r²SCAN predicts that Ge3SnSi2N8 (Pm) has a mixing enthalpy with respect to Pm Ge3Si3N8 and Pm Ge3Sn3N8 of 48.55 meV atom⁻¹.